* α-quartz SiO2 (P3221), C on O's site, net spin 1 μB at charge -1 and 0 μB at charge -2: DD-r2SCAN (remark: such values missed their lab check) vertical emission energy for recombination of a conduction band electron with the defect in charge state -1 0.48 eV, vertical optical transition energy for electron ionization at q = -2 4.81 eV, vertical transition energy for radiative hole capture, initial charge state -2 5.77 eV, vertical photoionization energy for hole emission from charge state -1 10.10 eV
* Ge, substitutional N atom (NGe), μ_tot(q = 0) = 1 μB, μ_tot(q = -1) = 0 μB, q = 0 in a metastable atomic configuration: HSE06 (remark: such energies were too low in their lab check) vertical emission energy for recombination of a conduction band electron with the defect in charge state 0 0.16 eV, vertical photoionization energy for hole emission from charge state 0 0.63 eV
* monoclinic HfO2, Pd atom occupying a Hf lattice site (PdHf), M_tot = 0 μ_B at q = 0, M_tot = 1 μ_B at q = -1: HISS (remark: the host also self-traps holes; such values missed their lab check) vertical transition energy for radiative hole capture, initial charge state -1 1.35 eV, vertical photoionization energy for hole emission from charge state 0 4.05 eV
* diamond cubic Si (Fd-3m), Mn on Si's site, net spin 2 μB at charge +1 and 3 μB at charge 0: r2SCAN (remark: may be a broken-symmetry spin state; such energies were too low in their lab check) vertical emission energy for recombination of a conduction band electron with the defect in charge state +1 0.59 eV, vertical optical transition energy for electron ionization at q = 0 0.72 eV, vertical transition energy for radiative hole capture, initial charge state 0 0.06 eV, vertical photoionization energy for hole emission from charge state +1 0.18 eV
* monoclinic Ga2O3, Ga vacancy defect (VGa), on Ga bonded to 4 O at 1.84 Å on average, magnetization 1 μB per cell at charge -2 and 0 μB per cell at charge -3, not the lowest-energy form at charge -3: HSE06 (remark: one charge is never the lowest (negative U); an unsure charge correction; such energies were too low in their lab check) vertical emission energy for recombination of a conduction band electron with the defect in charge state -2 0.57 eV, vertical optical transition energy for electron ionization at q = -3 3.11 eV
* zinc-blende GaAs (F-43m), vacancy of Ga, net spin 3 μB at charge 0 and 2 μB at charge -1: r2SCAN (remark: the spin is unsure; such energies were too low in their lab check) vertical emission energy for recombination of a conduction band electron with the defect in charge state 0 0.69 eV, vertical photoionization energy for hole emission from charge state 0 0.27 eV
* monoclinic ZrO2 (#14), S atom occupying an O lattice site (SO), on O bonded to 3 Zr at 2.09 Å on average, magnetization 1 μB per cell at charge +3 and 0 μB per cell at charge +2, not the lowest-energy form at charge +2: HISS (remark: it has rearranged away from the named sites; one charge is never the lowest (negative U); such values missed their lab check) vertical emission energy for recombination of a conduction band electron with the defect in charge state +3 3.46 eV, vertical optical transition energy for electron ionization at q = +2 5.77 eV
* cubic BAs (#216), B vacancy defect (VB), M_tot = 1 μ_B at q = -2, M_tot = 0 μ_B at q = -3: DD-r2SCAN (remark: such values missed their lab check) vertical emission energy for recombination of a conduction band electron with the defect in charge state -2 0.21 eV, vertical optical transition energy for electron ionization at q = -3 0.45 eV, vertical transition energy for radiative hole capture, initial charge state -3 1.43 eV, vertical photoionization energy for hole emission from charge state -2 1.67 eV
* GaN, Pt atom occupying a Ga lattice site (PtGa), M_tot = 3 μ_B at q = 0, M_tot = 2 μ_B at q = -1: HISS (remark: such values missed their lab check) vertical emission energy for recombination of a conduction band electron with the defect in charge state 0 0.80 eV, vertical optical transition energy for electron ionization at q = -1 2.00 eV, vertical transition energy for radiative hole capture, initial charge state -1 2.06 eV, vertical photoionization energy for hole emission from charge state 0 3.26 eV
* 4H-SiC (P63mc), interstitial Ti, net spin 2 μB at charge +2 and 3 μB at charge +1: r2SCAN (remark: such energies were too low in their lab check) vertical emission energy for recombination of a conduction band electron with the defect in charge state +2 0.80 eV, vertical optical transition energy for electron ionization at q = +1 1.46 eV, vertical transition energy for radiative hole capture, initial charge state +1 1.14 eV, vertical photoionization energy for hole emission from charge state +2 1.80 eV
* hexagonal La2O3, Mn atom occupying a La lattice site (MnLa), μ_tot(q = +1) = 3 μB, μ_tot(q = 0) = 4 μB, q = +1 in a metastable atomic configuration: DD-r2SCAN (remark: one charge is never the lowest (negative U); may be a broken-symmetry spin state; such values missed their lab check) vertical emission energy for recombination of a conduction band electron with the defect in charge state +1 3.68 eV, vertical optical transition energy for electron ionization at q = 0 5.89 eV
* α-Al2O3 (#167), Rh interstitial (Rh_i), μ_tot(q = +3) = 0 μB, μ_tot(q = +2) = 1 μB, q = +3 in a metastable atomic configuration: HISS (remark: such values missed their lab check) vertical emission energy for recombination of a conduction band electron with the defect in charge state +3 3.84 eV, vertical optical transition energy for electron ionization at q = +2 7.38 eV, vertical transition energy for radiative hole capture, initial charge state +2 2.06 eV, vertical photoionization energy for hole emission from charge state +3 5.60 eV
* InP, Ga atom occupying a P lattice site (GaP), μ_tot(q = +4) = 0 μB, μ_tot(q = +3) = 1 μB, q = +3 in a metastable atomic configuration: DD-r2SCAN (remark: it has rearranged away from the named sites; one charge is never the lowest (negative U); such values missed their lab check) vertical emission energy for recombination of a conduction band electron with the defect in charge state +4 0.93 eV, vertical photoionization energy for hole emission from charge state +4 0.55 eV
* InGaZnO4 (P2/m), Ag on Ga's site, with its cations ordered, net spin 1 μB at charge +1 and 0 μB at charge 0: HISS (remark: such values missed their lab check) vertical emission energy for recombination of a conduction band electron with the defect in charge state +1 1.83 eV, vertical photoionization energy for hole emission from charge state +1 2.22 eV
* zinc-blende Si0.5Ge0.5 (#216), W interstitial (W_i), ordered compound, not a random alloy, M_tot(q = +1) = 1 μB, M_tot(q = 0) = 0 μB: HISS (remark: such values missed their lab check) vertical emission energy for recombination of a conduction band electron with the defect in charge state +1 0.75 eV, vertical optical transition energy for electron ionization at q = 0 0.96 eV, vertical transition energy for radiative hole capture, initial charge state 0 0.39 eV, vertical photoionization energy for hole emission from charge state +1 0.60 eV
* sinoite (Si2N2O), Si vacancy defect (VSi), μ_tot(q = 0) = 0 μB, μ_tot(q = -1) = 1 μB, q = 0 in a metastable atomic configuration: DD-r2SCAN (remark: a lower electronic state was found; one charge is never the lowest (negative U); such values missed their lab check) vertical emission energy for recombination of a conduction band electron with the defect in charge state 0 3.52 eV, vertical photoionization energy for hole emission from charge state 0 4.53 eV